Calculated properties

In₂AuTi (P4/mmm, tetragonal) | DFT (r2SCAN) | theoretical density 10.30 g/cm3 | mean nearest-neighbour (NN) spacing 2.977 Å | unit cell dimension a 4.326 Å | c-axis length 4.090 Å | average of the 12 shortest interatomic distances from the In site 3.004 Å